Formula, Symmetry, Functional, Remark, ΔE relative to the R32 configuration [meV per atom]
ScLuO3, R-3, MACE-MPA-0 (machine-learned potential), -, -6.053
GaAlO3, R3, LDA, doubtful: it includes the strain energy of another functional's geometry, -2.457